First-principles data

When neutral Ir_In in hexagonal Hf1 In1 Ir1 [P-62m, #189] (27-atom simulation cell) is calculated with GGA-PBEsol, the density of states N(E) averaged over approximately EF ± 0.4 eV is 0.570 states/eV per atom.
We ran AM05 on Ag substituting for Pt in K3PtH5 [P4/mbm] (1 in 4) and found that its M_tot per cell is 1 Bohr magnetons and its highest spin moment of any atom is 0.198 Bohr magnetons.
When the (010) surface of CaPtAl [Pbcm] (7.5 Å film) is calculated with r²SCAN (remark: doubtful), the density of states N(E) averaged over approximately EF ± 0.2 eV is 0.458 states/eV per atom.
When Sc_Zr in tetragonal Pt3 Rh1 Si4 Zr2 [P-4m2, #115] (1 out of 8) is calculated with MACE-MPA-0 (machine-learned potential), the substitution energy is -0.32 eV.
We ran GGA-PBEsol on the (110) surface of TiTaMnIr [F-43m] (6.5 Å film) and found that its surface energy is 2.52 J m-2.
We ran r²SCAN+rVV10+SOC on the (0 0 1) tetragonal V1 W2 surface [I4/mmm, #139] (18.5 Å thick layer) and found that its density of states N(E) averaged over approximately EF ± 0.2 eV is 0.779 states/eV per atom.
We ran HSEsol on the (10-10) surface of Sc2Pd3Al [P-3m1] (7.8 Å film) (remark: doubtful: it includes the strain energy of another functional's geometry) and found that its surface energy is 1.61 J m-2.
When the (11-20) rhombohedral Al5 As2 P2 Sb1 surface [R3m, #160] (4.0 Å thick layer) is calculated with GGA-PBEsol, the calculated E_gap is 1.89 eV.
We ran MN12-SX on orthorhombic Ag1 In1 Mg2 S4 [Fmm2, #42] and found that its threshold energy for strong absorption (10 per micrometer) is 3.742 eV, its reflectivity R(λ = 589 nm) is 15.68 %, its n(589 nm) is 2.311, its imaginary part of the refractive index at 589 nm is 0.000, its n(193 nm) is 2.626 and its imaginary part of the refractive index at 193 nm is 0.947.
When the (001) surface of Na4SnSe4 [P-421c] (7.3 Å film) is calculated with r²SCAN, the mean nearest-neighbour (NN) spacing is 2.702 Å, the vertical distance between the film's topmost and bottommost nuclei is 6.441 Å and the shortest interatomic distance is 2.519 Å.
We ran PET-OMat-S+D3(BJ) (machine-learned potential) on Si_Tl in cubic Cs2 F6 Na1 Tl1 [Fm-3m, #225] (1 out of 4) and found that its substitution energy is -5.94 eV.
We ran GGA-PBEsol on Rh_Zn in orthorhombic ZnSiN2 (1 out of 8) and found that its M_tot per cell is 3 Bohr magnetons and its highest spin moment of any atom is 1.588 Bohr magnetons.
We ran r²SCAN on tetragonal Nb3 Ni4 Ta1 [I4mm, #107] and found that its density is 10.04 g/cm^3, its mean nearest-neighbour (NN) spacing is 2.574 Å, its unit-cell parameter a is 4.458 Å, its unit-cell parameter c is 11.55 Å, its mean interatomic distance between tantalum and its 14 nearest neighbouring atoms is 2.877 Å and its mean interatomic distance between niobium and its 14 nearest neighbouring atoms is 2.879 Å.
We ran GGA-PBEsol on the (100) surface of U2Ir2In [P4/mbm] (3.8 Å film) and found that its work function is 3.30 eV.
We ran HSE on Pt substituting for Rh (next to 3 Ge and 8 Zn) in Rh2Zn4GeSi [P-6m2] (1 in 8) and found that its density of states N(E) averaged over approximately EF ± 0.4 eV is 0.142 states/eV per atom.
When a two-dimensional crystal of monoclinic Ga6 S1 Se5 [Cm, #8] (2-layer slab) is calculated with SevenNet-l3i5+D3(BJ) (machine-learned potential), the cleaving energy is 0.31 J m-2.